DFT results

rev-vdW-DF2//r2SCAN+rVV10 run on clean TiC(100), etch step HF(g) → F (on 1 Ti) + H (on 1 C) (HF breaking its H-F bond), surface area of 1.21 nm² per cell (remark: not checked against measurements) finished: activation barrier (from the adsorbed state) = 0.03 eV, transition-state energy (relative to the separated reactants) = -0.43 eV, reverse barrier = 0.66 eV
r2SCAN+rVV10 run on bare W(110) surface, reaction [C5H14NSi]* + HfCp2Cl2 → Cl* + [C5H14NSi]Hf(C5H5)2Cl* (HfCp2Cl2 = dichlorobis(cyclopentadienyl)hafnium) at a full inhibitor layer of (dimethylamino)trimethylsilane (bound by SiMe3(NMe2) → SiC5H14N* + ½ H2; 2.0 per nm²), A = 1.48 nm² per cell finished: reacting Hf-N distance at the transition state = 3.14 Å, reacting Hf-Cl distance at the transition state = 5.45 Å, reacting Cl-W distance at the transition state = 2.50 Å
LAK on r2SCAN geometries run on ZnO (hexagonal, P63mc) with 6.25% Ti occupancy on the Zn site (2.6×10²¹ cm⁻³), periodically repeated neutral dopants, lattice constants fixed at the undoped r2SCAN values, no SOC (remark: not checked against measurements; dopant states pin the Fermi level, so the carrier count is an estimate) finished: mean energy of the minority-spin Ti d level in the conduction band (above the valence band edge) = 5.00 eV, bottom of the minority-spin Ti d level in the conduction band (above the valence band edge) = 4.56 eV, top of the minority-spin Ti d level in the conduction band (above the valence band edge) = 5.52 eV, filling of the minority-spin Ti d level in the conduction band = 0.0 %, share on Ti of the minority-spin Ti d level in the conduction band = 70 %
RPBE-D3//r2SCAN+rVV10 run on ZrCl4 bound to hydroxylated α-Al2O3(0001), areal density of bridging OH 15.3/nm², 0.73 intact molecules per nm² (remark: not checked against measurements) finished: adsorption energy (negative if bound) = -2.28 eV
DD-RSH-CAM run on ferroelectric NbLiO3, germanium substituting for lithium (remark: this charge state isn't settled) finished: distance from the Ge atom to its nearest neighbour, O (charge +3) = 1.87 Å, displacement of the Ge atom from the lattice site (charge +3) = 0.18 Å, distance from the Ge atom to its nearest neighbour, O (charge +1) = 2.09 Å, displacement of the Ge atom from the lattice site (charge +1) = 0.04 Å
DFT (r2SCAN) run on low-density a-InGaZnO4 (ρ = 5.53 g/cm³), Zn atom (bonded to 3 O; to 4 O without the defect; 1.92 Å from the defect) at an O vacancy (charge 0; the missing O was bonded to 2 Ga and 2 Zn; nearest metals Ga at 1.2 Å, Zn at 1.8 Å, Zn at 1.9 Å, Ga at 2.6 Å and Ga at 2.9 Å) (remark: such values missed their lab check; a learned potential made the glass) finished: quadrupole coupling C_Q of ⁶⁷Zn = -11.8 MHz, field-gradient asymmetry η = 0.39
transition-state theory on r2SCAN+rVV10 (no better than guessing on published processes) run on bare Ru(0001) versus methylated amorphous SiO2 (a model of SiOCH), with 2.8 Si-CH3 and 1.4 OH per nm², initial uptake of tricarbonyl(trimethylenemethane)ruthenium after the inhibitor N,N-dimethylaniline (100 Pa; a layer with a one-molecule gap in each cell wherever it stays), precursor at 10 Pa (remark: this method missed its lab check on sticking probabilities; first steps on ideal surfaces, not a film's selectivity; one patch of a glass that a learned potential made; the slab may have a lower form; this approach missed its lab check on selectivity; uptake on Ru(0001) may be too high; uptake on SiOCH may be too low) finished: log10 of the uptake rate on Ru(0001) over that on SiOCH (150 °C) = 11.0
r2SCAN+rVV10 run on AlCl3 adsorbed on hydroxylated MgO(111), with 13.1 bridging OH per nm², 1.09 intact molecules per nm² finished: deformation energy of the surface = 1.57 eV, deformation energy of the adsorbate = 2.82 eV, interaction energy of the deformed adsorbate and surface = -7.33 eV, nonlocal dispersion term of the adsorption energy = -0.40 eV, zero-point energy change on adsorption = 0.03 eV, highest harmonic wavenumber of the adsorbate = 464 cm-1